First-principles data

sodium tantalum oxide (NaTaO2) (P63/mmc, hexagonal) by PBEsol => V/N 10.8 A^3/atom
manganese gallium silicide (MnGaSi) (Pnma, orthorhombic) by MACE-MPA-0 (machine-learned potential) => softest optical mode frequency at q = 0 (negative if unstable) 112.3 cm-1
strontium chromium fluoride (SrCrF6) (R-3m, rhombohedral) by PBEsol => largest local spin magnetic moment μ_spin 1.909 μ_B
NaCl-type KBr by PBEsol+D3(BJ) => relative permittivity εr (electronic contribution, averaged over directions) 2.612, mean long-wavelength refractive index 1.616, ne − no 0.000; vs experiment: electronic permittivity 2.33 (NaCl type), refractive index 1.559 (NaCl type, at 589 nm, 291 K)
Lu2S3 (Fddd) by PBEsol => photon energy at which the absorption coefficient reaches 10 μm⁻¹ 2.427 eV, reflectance at 589 nm 28.20 %, n(589 nm) 3.264, absorption index k at 589 nm 0.051, n(193 nm) 2.343
CdSbP (C2, monoclinic) by RPA@r2SCAN => formation energy from the elements -0.03 eV atom⁻¹
Cu5Al3 intermetallic (P3m1, trigonal) by r²SCAN => calculated band gap 0.00 eV
CS2 (P42/mnm), +2.25% biaxial strain in the (001) plane, other dimensions held by mBEEF => effective mass of electrons 1.80 mₑ
WV2S2Se4 (Cm), on the lattice of WMo2S2Se4 by rev-vdW-DF2 => mean density of states in a window of roughly ±0.2 eV centred on EF 0.508 states/eV per atom
GaSb2Se (C2/m, monoclinic), initialized in the P-1 phase by r²SCAN (remark: doubtful: it relaxed to a cell whose proportions differ from the given one's by over 8%) => calculated minimum direct band gap 0.405 eV
Zr4CrCN4 (Imm2, orthorhombic) by PBEsol => lattice constant a 3.184 angstrom, lattice constant b 4.538 angstrom, c lattice constant 15.79 angstrom, theoretical density 7.060 g/cm³, mean nearest-neighbour (NN) spacing 2.204 angstrom
Mg2MnSe3 (Imm2) by PBEsol => longest Mn–X distance (X = first-shell neighbor) 2.518 angstrom
In2Ga2AsSb3 (P4mm, tetragonal) by mBEEF => V/N 24.6 A^3/atom
titanium vanadium nitride (TiVN2) (R-3m, rhombohedral), (0001)-plane biaxial strain: -0.75% by PET-OMat-S (machine-learned potential) => V/N 9.1 A^3/atom
HfSn2SSe5 (P3m1) by LDA => calculated band gap 0.47 eV
rutile MgF2, (001)-plane biaxial strain: -2% by r²SCAN => lattice constant a 4.513 angstrom, c lattice constant 3.076 angstrom, theoretical density 3.303 g/cm³, mean nearest-neighbour (NN) spacing 1.937 angstrom, minimum distance from Mg to its nearest neighbors 1.937 angstrom, longest Mg–X distance (X = first-shell neighbor) 1.985 angstrom; vs experiment: unstrained MgF2 (P42/mnm): density 3.18 g/cm³ (Irtran-1); unstrained MgF2 (rutile, P42/mnm): a = 4.64, c = 3.06 Å